DFT results

Crystal	Space group	System	Theory	Remark	Electron effective mass m* [m_0]
GaScPAs	P3m1, No. 156	-	GGA-PBEsol	doubtful	0.58
SiGe	Pmma, No. 51	-0.5% biaxial strain in the (001) plane	GGA-PBEsol	doubtful: the gap is so narrow that the bands may be inverted	0.30
delafossite RhCuO<sub>2</sub>	R-3m, No. 166	-	rSCAN	-	0.56
w-boron nitride	-	-	WC	-	0.41